Calculated properties

| Compound | Case | Functional | Zr mean bond length (domain interior) [Å] | Mean bond length of Zr at the wall [Å] | Mean bond length of Zr at the moving wall's transition state [Å] |
|---|---|---|---|---|---|
| 180-degree domain wall lying in (110) in ferroelectric Pca21 ZrO2 | with the tetragonal pattern reversed and the polar layers in register | r²SCAN+rVV10 | 2.160 | 2.161 | 2.188 |